Simulation summary

crystal	symmetry	case	method	cell volume per atom [A^3/atom]
FeTi2N	#166	-	r²SCAN+rVV10	12
CoRhMo2	#123	-	GGA-PBEsol	13
La4GeAsSe2	#74	ordering with Imma symmetry, 46% of pairs unlike	GGA-PBEsol	28
Sc3Y3AsS5	#8	-	r²SCAN	20